At the HSE06 level, In2Cu2AgAu (P3m1) shows a calculated band gap Eg of 0.0 eV. At the HSE06 level, PbSnBeMgAs4 (C2) (C2 site ordering) shows a calculated band gap Eg of 0.6 eV. At the evGW0@r²SCAN level, NaHCl2 (Pnnm) (+4.5% uniaxial strain along [010]) shows a calculated band gap Eg of 8.9 eV. At the HISS level, InAu2PdCo (P3m1) (-1% strain applied along the [0001] axis) shows a calculated band gap Eg of 0.0 eV. At the HSE06 level, MgCa2Te3 (Immm) shows a calculated band gap Eg of 2.4 eV. At the LDA (VWN) level, Cu2BaGeS4 (I-42m) shows a calculated band gap Eg of 0.6 eV. As measured, Cu2BaGeS4 (trigonal) has a band gap of 2.47 eV. According to LAK, SnZrMg2N4 (P2/m) has a calculated band gap Eg of 2.3 eV. According to PBEsol+DMFT, Fe5CoNi (R3m) (+4.5% biaxial strain in the (10-10) plane) has a calculated band gap Eg of 0.0 eV.